Simulation summary

[r2SCAN] Ga3Sr2Ge4 in Cmce: Ge 4p electron count per atom (filled states) = 2.9, centroid of the occupied Ge 4p PDOS (E_F = 0) = -2.62 eV